Formula & Symmetry & Case & Functional & Remark & Result \\
\hline
CsCl-type IrGa & - & - & SevenNet-0 (machine-learned potential) & - & vL (polycrystal) 3.905 km s⁻¹; transverse wave speed cT in a polycrystalline solid 1.111 km s⁻¹; elastic Debye temperature θD 155.0 K \\
BiAsSeTe2 & R3m & - & DFT (LDA) & without LO-TO splitting & highest phonon wavenumber at q = 0 (without LO–TO splitting) 193 cm⁻¹ \\
intermetallic MnFe₃ & No. 12 & uniaxially strained by +4.5% along [001] & DFT-PBE & - & density of states within about 0.4 eV of the Fermi energy 1.211 states/eV per atom; max. atomic spin moment ms 2.025 μB; uniaxial stress (+ tensile, − compressive) 17.12 GPa \\
CrFeB₈ (chromium iron boride) & No. 12 & - & DFT (LDA) & - & volume per atom 7.1 Å³ per atom \\